First-principles data

O vacancy in Li8Nb2O9 (P-1) (site 2i at 0.42 0.36 0.06) was studied in r2SCAN with HSE06 band edges (remark: further charges may be stable), where its no. of unpaired electrons for defect charge +2 equals 0.00, its no. of unpaired electrons for defect charge +1 equals 1 and its no. of unpaired electrons for defect charge 0 equals 0.00.
Sn on the Sb site (Sn_Sb) in Sr5Al2Sb6 (Pnma) (site 4c at 0.5 0.25 0.91) was studied in r2SCAN+rVV10 with HSE06 band edges, where its no. of unpaired electrons for defect charge 0 equals 1 and its no. of unpaired electrons for defect charge -1 equals 0.00.
Antisite Li on the Ta sublattice (Li_Ta) in M-LiTa3O8 (site 8f at 0.24 0.09 0.75) was studied in r2SCAN with HSE06 band edges, where its no. of unpaired electrons for defect charge +4 equals 0.00, its no. of unpaired electrons for defect charge +3 equals 1, its no. of unpaired electrons for defect charge +1 equals 1, its no. of unpaired electrons for defect charge 0 equals 0.00, its no. of unpaired electrons for defect charge -1 equals 1 and its no. of unpaired electrons for defect charge -2 equals 0.00.
F on Se's site in Li8N2Se (I41md) was studied in r2SCAN with HSE06 band edges, where its no. of unpaired electrons for defect charge +1 equals 0.00, its no. of unpaired electrons for defect charge 0 equals 1 and its no. of unpaired electrons for defect charge -1 equals 0.00.
Within r2SCAN+rVV10 with HSE06 band edges, interstitial Ti (Ti_i) in Ba3TiS5 (I4/mcm) (remark: further charges may be stable) is found to have a no. of unpaired electrons for defect charge +3 of 1, a no. of unpaired electrons for defect charge +2 of 2 and a no. of unpaired electrons for defect charge +1 of 3.
Within r2SCAN with HSE06 band edges, F on the O site (F_O) in Y3AlO6 (Cmc2_1) (site 8b at 0.16 0.02 0.27) (remark: further charges may be stable) is found to have a no. of unpaired electrons for defect charge +1 of 0.00 and a no. of unpaired electrons for defect charge 0 of 1.
B vacancy in Cu2InBSe4 (I-4) was studied in r2SCAN with HSE06 band edges (remark: further charges may be stable), where its no. of unpaired electrons for defect charge -1 equals 2, its no. of unpaired electrons for defect charge -2 equals 1 and its no. of unpaired electrons for defect charge -3 equals 0.00.
Within r2SCAN+rVV10 with HSE06 band edges, Li on the Sr site (Li_Sr) in Ra2SrSe3 (P-3m1) (remark: further charges may be stable) is found to have a no. of unpaired electrons for defect charge +3 of 0.00, a no. of unpaired electrons for defect charge 0 of 1 and a no. of unpaired electrons for defect charge -1 of 0.00.
Within r2SCAN with HSE06 band edges, the O vacancy (V_O) in Zn2BeO3 (Imm2) (site 2b at 0 0.5 0.3) (remark: further charges may be stable) is found to have a no. of unpaired electrons for defect charge +2 of 0.00, a no. of unpaired electrons for defect charge +1 of 1 and a no. of unpaired electrons for defect charge 0 of 0.00.
Within r2SCAN with HSE06 band edges, C on the O site (C_O) in delafossite copper(I) aluminate (R-3m) is found to have a no. of unpaired electrons for defect charge 0 of 2, a no. of unpaired electrons for defect charge -1 of 1 and a no. of unpaired electrons for defect charge -2 of 0.00.
Antisite Ag on the Cd sublattice (Ag_Cd) in AgCd2AlO4 (I-42m) was studied in r2SCAN with HSE06 band edges (remark: further charges may be stable), where its no. of unpaired electrons for defect charge 0 equals 1 and its no. of unpaired electrons for defect charge -1 equals 0.00.
Within r2SCAN with HSE06 band edges, Mg on Al's site in Ca3AlP3 (Pnma) (remark: further charges may be stable) is found to have a no. of unpaired electrons for defect charge 0 of 1 and a no. of unpaired electrons for defect charge -1 of 0.00.
Within r2SCAN with HSE06 band edges, antisite Pd on the Pt sublattice (Pd_Pt) in MgPdPt2O6 (Cmmm) (remark: further charges may be stable) is found to have a no. of unpaired electrons for defect charge 0 of 0.00 and a no. of unpaired electrons for defect charge -1 of 1.
Within r2SCAN with HSE06 band edges, Ta vacancy in Bi4Ta2O11 (P-1) (site 2i at 0.41 0.2 0.69) is found to have a no. of unpaired electrons for defect charge +3 of 0.00, a no. of unpaired electrons for defect charge +2 of 1, a no. of unpaired electrons for defect charge +1 of 0.00, a no. of unpaired electrons for defect charge -1 of 2 and a no. of unpaired electrons for defect charge -5 of 0.00.
Within r2SCAN with HSE06 band edges, P on the Si site (P_Si) in K3ErSi3O8(OH)2 (Pnma) (site 8d at 0.1 0.6 0.91) is found to have a no. of unpaired electrons for defect charge +1 of 0.00, a no. of unpaired electrons for defect charge 0 of 1 and a no. of unpaired electrons for defect charge -1 of 0.00.
The Ba vacancy (V_Ba) in BaSr2GaO4F (I4/mcm) was studied in r2SCAN with HSE06 band edges, where its no. of unpaired electrons for defect charge 0 equals 0.00, its no. of unpaired electrons for defect charge -1 equals 1 and its no. of unpaired electrons for defect charge -2 equals 0.00.
Within r2SCAN+rVV10 with HSE06 band edges, Li on the Mg site (Li_Mg) in ordered Mg0.5Cd0.5Se (P-4m2) (remark: further charges may be stable) is found to have a no. of unpaired electrons for defect charge 0 of 1 and a no. of unpaired electrons for defect charge -1 of 0.00.
Within r2SCAN with HSE06 band edges, antisite Ir on the Ag sublattice (Ir_Ag) in AgIr(SO4)2 (C2/m) (remark: further charges may be stable) is found to have a no. of unpaired electrons for defect charge +2 of 0.00, a no. of unpaired electrons for defect charge +1 of 1 and a no. of unpaired electrons for defect charge 0 of 2.
Within r2SCAN with HSE06 band edges, Co on the Ta site (Co_Ta) in Sr2InTaO6 (C2/m) is found to have a no. of unpaired electrons for defect charge +3 of 5, a no. of unpaired electrons for defect charge +2 of 4, a no. of unpaired electrons for defect charge +1 of 3, a no. of unpaired electrons for defect charge 0 of 2, a no. of unpaired electrons for defect charge -1 of 1 and a no. of unpaired electrons for defect charge -3 of 3.
Within r2SCAN with HSE06 band edges, S on F's site in Sr3B6O11F2 (P21) (site 2a at 0.37 0.92 0.39) is found to have a no. of unpaired electrons for defect charge +3 of 0.00, a no. of unpaired electrons for defect charge +2 of 1, a no. of unpaired electrons for defect charge +1 of 0.00, a no. of unpaired electrons for defect charge 0 of 1 and a no. of unpaired electrons for defect charge -1 of 0.00.
Within r2SCAN with HSE06 band edges, Si on Al's site in Cu2Al2TeSe3 (C2) is found to have a no. of unpaired electrons for defect charge +1 of 0.00, a no. of unpaired electrons for defect charge 0 of 1 and a no. of unpaired electrons for defect charge -1 of 0.00.
P on Si's site in Bi2Si3O9 (P63/m) was studied in r2SCAN with HSE06 band edges, where its no. of unpaired electrons for defect charge +1 equals 0.00, its no. of unpaired electrons for defect charge 0 equals 1 and its no. of unpaired electrons for defect charge -1 equals 0.00.
The K vacancy (V_K) in K8At5Br3 (R-3m) (site 18h at 0.16 0.84 0.59) was studied in r2SCAN+rVV10 with HSE06 band edges, where its no. of unpaired electrons for defect charge +1 equals 0.00, its no. of unpaired electrons for defect charge 0 equals 1 and its no. of unpaired electrons for defect charge -1 equals 0.00.
The Y vacancy (V_Y) in double perovskite Sr2YSbO6 was studied in r2SCAN with HSE06 band edges, where its no. of unpaired electrons for defect charge +3 equals 0.00, its no. of unpaired electrons for defect charge +1 equals 0.00, its no. of unpaired electrons for defect charge 0 equals 1, its no. of unpaired electrons for defect charge -1 equals 0.00, its no. of unpaired electrons for defect charge -2 equals 1 and its no. of unpaired electrons for defect charge -3 equals 0.00.